Computed values

formula	space group	system	theory	calculated direct band gap [eV]
rhombohedral Ga5AlP6	#146	-	r2SCAN+rVV10	1.876
WSSe	-	sheet, +0.8% biaxial strain in its plane	GGA-PBEsol	1.750
tetragonal silver zinc tin sulfide	#121	-1.5% biaxial strain in the (110) plane	TASK	1.120
KLaSn2O6	Fm-3m	-	WC	0.978
tetragonal GeSc2Te4	#119	-	B3PW91	1.118
rhombohedral HfSn3O8	#166	-	HSE	3.371
Sb2Te3	-	sheet	PBE+SOC	0.723
monoclinic Hf2S3Se	#8	-	rev-vdW-DF2	0.344